* MgCd₂Hg₄Te₇ (P1), Al atom occupying a Hg lattice site (site 2 of 4), 1 out of 8: r2SCAN-L (remark: doubtful) energy of substitution -0.34 eV
* ordered Cs₀.₅Rb₁.₅ZnSn (Pm), Li atom occupying a Zn lattice site, 1 out of 8: HSE06 (remark: doubtful: it includes the strain energy of another functional's geometry) energy of substitution 0.45 eV
* Pt2CuAl2 (P4/mbm), Ir substituting for Pt, 1 in 12: LDA (remark: doubtful: it includes the strain energy of another functional's geometry) energy of substitution 0.36 eV
* betaII-lithium iron orthosilicate, Cu atom occupying a Fe lattice site, 1 out of 4: r2SCAN energy of substitution 0.89 eV